DFT results

rev-vdW-DF2 run on ordered Ba₀.₂₅Sr₀.₇₅HN [Imm2] finished: formation energy = -0.76 eV per atom
r2SCAN run on ordered Sr₀.₈Ba₀.₂O [I4/mmm] finished: formation energy = -2.91 eV per atom
PET-OMat-S (machine-learned potential) run on V3IrGeSi3 [R3] finished: formation energy = -0.44 eV per atom
OFR2 run on ZrVNb2N4 [P3m1] finished: formation energy = -1.44 eV per atom
HSE06 run on MoS₃SeSn [C2/m] finished: formation energy = -0.38 eV per atom
HSE06 run on Hf₂Mo₃Nb [R3̄m] (remark: doubtful: it includes the strain energy of another functional's geometry) finished: formation energy = -0.13 eV per atom
PBEsol run on AuCu₂Ga₃Sn₃Zr₃ [P1̄] finished: formation energy = -0.42 eV per atom
PET-OMat-S (machine-learned potential) run on Mg3ZrPt4 [Im-3m] finished: formation energy = -0.85 eV per atom
PBEsol run on ordered Si₀.₅Sn₀.₅ [I2₁2₁2₁] finished: formation energy = 0.12 eV per atom
r2SCAN+D3(BJ) run on ordered Ba₁.₅Ca₂.₅Cd [P1] finished: formation energy = -0.11 eV per atom
PET-MAD-S 1.6 (machine-learned potential) run on Ag2Hg4B2Se3S5 [P1] finished: formation energy = -0.27 eV per atom
LDA run on AgCo₂Hf₈Mg [I4/mmm] (remark: doubtful: it includes the strain energy of another functional's geometry) finished: formation energy = -0.14 eV per atom